First-principles data

crystal & space group & functional & formation energy per atom [eV/atom] \\
\hline
VCr & Pm-3m & GGA-PBEsol & -0.09 \\